Simulation summary

formula & symmetry & system & theory & remark & result \\
\hline
interstitial H in amorphous In-Ga-Mg oxide (In:Ga:Mg = 1:1:1) & - & mean over samples & DD-PBE0 + transition-state theory with r2SCAN prefactors & a learned potential made the glass; the activation energy is too high, to judge by measurements on In-Ga-Zn oxides & activation energy of the defect's diffusivity (charge +1, 100 to 400 °C) 1.42 eV \\
near-interface Si dangling bond (two C and one O back-bonds) at SiO$_2$/3C-SiC(001) & - & 0.8 Å into the 3C-SiC from interface 2 & DFT (r2SCAN) & one site in one model; the same calculation in HSE06 failed its lab check & transition level above valence band of 3C-SiC (+1/0) 1.43 eV \\
baddeleyite (zirconium dioxide) & - & C$_\text{O}$-Sr$_\text{Zr}$ associate, net charge -1, electron spin 1/2, host O site with 3 bonds to Zr averaging 2.09 Å, symmetry close to C1 & hybrid DFT (HSE06) & - & net spin on all the C atoms 0.70 electrons; net spin on all the O atoms 0.22 electrons; net spin on all the Sr atoms 0.00 electrons; net spin on all the Zr atoms 0.08 electrons \\
O vacancy with 2 neighboring O replaced by 2 N, near the a-SiO$_2$/a-InGaZnO$_4$ interface & - & a-InGaZnO$_4$ side of interface 1, d = 1.3 Å & HISS & one site in one model; the defect moves or rebonds away from this site; includes a wider rearrangement of the stack; an unsure charge correction; the same calculation in HSE06 missed its lab check & transition level above valence band of amorphous InGaZnO4 (+6/+5) 1.17 eV; transition level above valence band of amorphous InGaZnO4 (+6/+3) 2.00 eV; transition level above valence band of amorphous InGaZnO4 (+5/+2) 2.26 eV \\
amorphous InGaZnO_x (In/Ga/Zn molar ratio 3/2/1) & - & O atom (neighbours Ga at 1.90 Å (which has 5 O), Zn at 1.97 Å (4 O), In at 2.19 Å (6 O), In at 2.23 Å (6 O)), defect-free quenched configuration #8, spectral broadening 1 eV, measured ZnO peak used as the energy calibration standard & r2SCAN with a full core hole & such values missed their lab check; a learned potential made the glass & onset of the O K-edge absorption (where the cross-section reaches 0.25 Mb) 532.55 eV; centroid of the O K-edge absorption (over 528 to 548 eV) 538.59 eV; peak energy of the O K-edge absorption (1st of 3 peaks) 534.9 eV; peak energy of the O K-edge absorption (2nd of 3 peaks) 537.1 eV; peak energy of the O K-edge absorption (3rd of 3 peaks) 539.9 eV \\
orthorhombic HfO$_2$ (hafnia) & Pca2$_1$ & F$_\text{O}$-Zr$_\text{Hf}$ associate, most stable geometry for each charge state & hybrid DFT (HSE06) & not checked against measurements & lowest principal value of the elastic dipole (positive if it expands the crystal) (charge +1, Fermi level at the valence band top) -2.4 eV; middle principal value of the elastic dipole (positive if it expands the crystal) (charge +1, Fermi level at the valence band top) 2.4 eV; highest principal value of the elastic dipole (positive if it expands the crystal) (charge +1, Fermi level at the valence band top) 4.1 eV \\
rutile germania & - & F$_\text{O}$-N$_\text{O}$ associate, charge 0, C2v symmetry, atom: the defect's N, with 3 Ge as neighbours & DFT (r2SCAN) & - & single-atom (Einstein) wavenumber (stiffest axis, with all other atoms held) 864 cm-1; single-atom (Einstein) wavenumber (middle axis, with all other atoms held) 849 cm-1; single-atom (Einstein) wavenumber (softest axis, with all other atoms held) 382 cm-1 \\
dissociation of adsorbed H$_2$O$_2$ into 2 adsorbed OH on Ir(111) at a Cp precoverage of 1.9 nm⁻² & - & cell cross-section 1.61 nm^2 & r2SCAN+rVV10//rev-vdW-DF2 & the same calculation in rev-vdW-DF2 missed its lab check on clean surfaces' barriers; the layer has a lower arrangement that the search missed & activation barrier from the adsorbed reactant 0.11 eV; reverse activation barrier from the separately adsorbed products 2.85 eV \\
polar orthorhombic (Pca21) HfO2 with Sc on 6.25% of the cation sites and compensating vacancies on 1.56% of the O sites & - & clamped to the polar phase's (111) plane at +3% biaxial strain, in its own lowest orientation, one quasi-random Hf30Sc2O63 cell & DFT (r2SCAN) & not checked against measurements & energy relative to the polar Pca21 film 0.0 meV per formula unit \\
α-aluminum oxide & R-3c & point defect As$_\text{Al}$, spin magnetic moments of 1 and 0 μB in charge states -1 and -2, respectively & hybrid DFT (HSE06) & such values missed their lab check & emission width at 0 K (hole capture at charge -2) 0.68 eV \\
polar orthorhombic (Pca21) HfO2 with Ba on 3.12% of the cation sites and Ta on 6.25% of the cation sites & - & stress-free, one quasi-random Hf29Ta2BaO64 cell, uniform polarization reversal with oxygen crossing the cation planes, through Pbcm & r2SCAN+rVV10 & - & volume per cation site (at the transition state) 32.87 Å³; calculated band gap (at the transition state) 3.98 eV \\
α-quartz SiO$_2$(0001), bare surface closed by siloxane (Si–O–Si) bridges, with HCl added at 0.7 per nm² & - & recoil ejection of Cl from the surface, outward normal impulse on an outermost chlorine atom bound to 1 surface silicon atom, recoil energy 6.191 eV, one trajectory in a 1.44 nm² simulation cell at 0 K & r2SCAN molecular dynamics & - & gain in potential energy (at 10.3 fs) 1.44 eV; gain in potential energy (at 20.8 fs) 2.92 eV; gain in potential energy (at 34.3 fs) 4.07 eV; gain in potential energy (at 52.3 fs) 4.69 eV; gain in potential energy (at 76.3 fs) 5.17 eV; gain in potential energy (at 104.8 fs) 5.48 eV \\
the reaction Rh(CH2CHCHCH2)(Cp)* → Rh(cyclo[CCHCHCHCH])(CH2CHCHCH2)* + H* on Rh(111) precovered with 12.7 H per nm² & - & 1.57 nm² cell & rev-vdW-DF2 & this method missed its lab check on clean surfaces' barriers; the barrier may be too high, as the path starts above the reactants' lowest state & energy of the transition state relative to the gas-phase reactant -0.47 eV; energy of the transition state less that on the clean surface, both relative to the gas 1.82 eV \\
pristine In$_{0.5}$Ga$_{0.5}$As (110) facet & - & Si atom (in H2ISi; bonded to 2 H and I, and to As of the surface) of reacted SiH2I2 (split into H2ISi (on As) and I (on In)), surface coverage 0.69 nm⁻² & r2SCAN ΔSCF on r2SCAN+rVV10 geometries & its lab check passed, but had no case like this; the alloy is an ordered stand-in; other products may be lower & core-level Si 2p3/2 binding energy (from the vacuum level of the adsorbate-free surface, calibrated to one measured line) 105.99 eV \\
hafnon (hafnium silicate) & - & point defect V$_\text{Si}$, charge +2, spin 2, about Cs symmetry, nucleus: O with 1 O at 1.32 Å and 1 Hf at 2.27 Å, 6.44 Å from the atom with the most spin & PBEsol on HSE06 geometries & a lower, rearranged state exists; the state is in doubt & isotropic ¹⁷O hyperfine coupling a -4.52 MHz; axial ¹⁷O hyperfine coupling b (A∥ = a + 2b) -21.1 MHz; net spin on the atom (in its Voronoi cell) 0.545 electrons \\
amorphous indium gallium oxide with an atomic In:Ga ratio of 1:1 & - & H atom (neighbours Ga at 1.62 Å (which has 4 O), In at 2.04 Å (5 O); nearest O at 2.41 and 2.42 Å) at interstitial H (charge -1; as H on metal; nearest metals Ga at 1.6 Å, In at 2.0 Å, Ga at 2.7 Å, In at 2.7 Å and Ga at 3.3 Å) & DFT (r2SCAN) & such values missed their lab check, which had only other elements; a learned potential made the glass; usually not the lowest form at this charge & quadrupole coupling C_Q of ²H 0.080 MHz; field-gradient asymmetry η 0.16 \\